First-principles data

[r2SCAN + spin-orbit coupling] TaV2AuN (space group P4/mmm): V orbital moment for magnetization along [1 −1 0] = -0.039 μB
[r2SCAN + spin-orbit coupling] tetragonal CrRh4AuGa2 (space group #123): m_L(Cr) with spins along the c direction = -0.005 μB, orbital moment of Cr for a-axis magnetisation = 0.010 μB
[r2SCAN + spin-orbit coupling] tetragonal MnPd2Cu (space group #123): m_L(Mn) with spins along the c direction = 0.012 μB, orbital moment of Mn for a-axis magnetisation = 0.011 μB, orbital moment of Pd for a-axis magnetisation = 0.009 μB
[r2SCAN + spin-orbit coupling] orthorhombic MnAlGe (space group #38): m_L(Mn) with spins along the c direction = 0.020 μB, orbital moment of Mn for a-axis magnetisation = 0.020 μB
[r2SCAN + spin-orbit coupling] tetragonal CrIr2Pt (space group #123): m_L(Ir) with spins along the c direction = 0.085 μB, orbital moment of Ir for a-axis magnetisation = 0.095 μB, orbital moment of Pt for a-axis magnetisation = 0.037 μB
[r2SCAN + spin-orbit coupling] hexagonal Ca2MnGa3 (space group #194): m_L(Mn) with spins along the c direction = 0.009 μB, orbital moment of Mn for a-axis magnetisation = 0.012 μB
[r2SCAN + spin-orbit coupling] tetragonal V5CrRu2 (space group #139): m_L(Cr) with spins along the c direction = -0.003 μB, m_L(Ru) with spins along the c direction = 0.012 μB, orbital moment of Cr for a-axis magnetisation = -0.001 μB, orbital moment of Ru for a-axis magnetisation = 0.010 μB
[r2SCAN + spin-orbit coupling] rhombohedral Mn3CrO8 (space group #166): m_L(Mn) with spins along the c direction = -0.014 μB, m_L(Cr) with spins along the c direction = -0.018 μB, orbital moment of Mn for a-axis magnetisation = -0.012 μB
[r2SCAN + spin-orbit coupling] ScTiCoRu (space group P4mm): m_L(Sc) with spins along the c direction = -0.006 μB, m_L(Ti) with spins along the c direction = -0.008 μB, orbital moment of Sc for a-axis magnetisation = -0.007 μB, orbital moment of Ti for a-axis magnetisation = -0.010 μB
[r2SCAN + spin-orbit coupling] tetragonal TiCoPt2 (space group #139): m_L(Pt) with spins along the c direction = 0.031 μB, Ti orbital moment for magnetization along [110] = -0.025 μB, Co orbital moment for magnetization along [110] = 0.068 μB, Pt orbital moment for magnetization along [110] = 0.027 μB
[r2SCAN + spin-orbit coupling] monoclinic MnSe2Br (space group #12): orbital moment μ_L of Mn for spins parallel to [1 0.27 0.95] = 0.034 μB, orbital moment μ_L of Br for spins parallel to [1 0.27 0.95] = -0.006 μB, orbital moment μ_L of Mn for spins parallel to [−0.03 1 0] = 0.033 μB, orbital moment μ_L of Br for spins parallel to [−0.03 1 0] = -0.005 μB
[r2SCAN + spin-orbit coupling] cubic Cu6MnTaSe8 (space group #216): m_L(Mn) with spins along the c direction = 0.024 μB, orbital moment of Mn for a-axis magnetisation = 0.023 μB
[r2SCAN + spin-orbit coupling] trigonal Gd2SiBr2 (space group #164): orbital moment of Gd for a-axis magnetisation = 0.011 μB, orbital moment μ_L of Gd for spins parallel to [0.18 0.36 1] = 0.010 μB
[r2SCAN + spin-orbit coupling] tetragonal Zr6MnCu (space group #139): m_L(Mn) with spins along the c direction = 0.009 μB, orbital moment of Mn for a-axis magnetisation = -0.010 μB
[r2SCAN + spin-orbit coupling] tetragonal HfMnCo2 (space group #123): m_L(Hf) with spins along the c direction = -0.022 μB, m_L(Mn) with spins along the c direction = 0.008 μB, orbital moment of Hf for a-axis magnetisation = -0.021 μB, orbital moment of Mn for a-axis magnetisation = 0.012 μB
[r2SCAN + spin-orbit coupling] hexagonal Hf6CrSi2 (space group #189): orbital moment μ_L of Cr for b-axis magnetisation = -0.101 μB